DFT results

Task: estimate the r2SCAN+D3(BJ) result for CuGeO3 in #12 (remark: not the ground state; doubtful).
Answer: hole mass (harmonic mean over directions) 2.114 m_e

Q: What does SCAN give for MgAgInSeS2 in Cm (remark: doubtful)?
A: The hole mass (harmonic mean over directions) is 1.032 m_e.

Q: What does LDA give for fluorite CaF2?
A: The hole mass (harmonic mean over directions) is 1.945 m_e.

Measurements on Pb0.50Sn0.50Te (alloy) find a hole mass of 0.385 m_e (4.5e+20 carriers per cm³, 77 K, electric susceptibility mass, p-type, infrared reflectivity).
Q: What does r2SCAN+rVV10 give for PbSnTe2 in #38 (remark: doubtful)?
A: The hole mass (harmonic mean over directions) is 0.143 m_e.

Q: What does LDA give for Zn8S6TeSe in #6?
A: The hole mass (harmonic mean over directions) is 0.300 m_e.

Q: What does GGA-PBEsol give for Na2MgSnSe4 in #82?
A: The hole mass (harmonic mean over directions) is 0.549 m_e, the elastic constant C11 is 51.48 GPa, the elastic constant C12 is 22.09 GPa, the elastic constant C13 is 21.70 GPa and the elastic constant C33 is 16.43 GPa.

Task: estimate the BEEF-vdW result for Si8SeS3 in #8.
Answer: hole mass (harmonic mean over directions) 0.349 m_e, shear modulus (Hill average) 20.16 GPa, Young's modulus (Hill average) 49.10 GPa, highest zone-centre vibration of the computed cell 541.1 cm⁻¹, energy of mixing from Si2Se and Si2S in the Cmcm structure -0.015 meV/atom and Poisson's ratio (Hill average) 0.218

Task: estimate the HSE result for Ba3CaO4 in #221.
Answer: hole mass (harmonic mean over directions) 0.861 m_e, shear modulus (Hill average) 42.67 GPa, Young's modulus (Hill average) 109.3 GPa, elastic constant C11 141.3 GPa, elastic constant C12 54.16 GPa and elastic constant C44 42.08 GPa

Task: estimate the r2SCAN+rVV10 result for a sheet of AsP5 in Cm (2 layers).
Answer: hole mass (harmonic mean over directions) 0.314 m_e

Task: estimate the GGA-PBEsol result for MgLaInSiO6 in #82 (remark: doubtful).
Answer: hole mass (harmonic mean over directions) 3.338 m_e

Q: What does LDA give for CdZn4SeS3Te in C2?
A: The hole mass (harmonic mean over directions) is 0.491 m_e.

Q: What does r²SCAN give for Lu2Sc2Cu4O4SeS3 in #107?
A: The hole mass (harmonic mean over directions) is 0.792 m_e.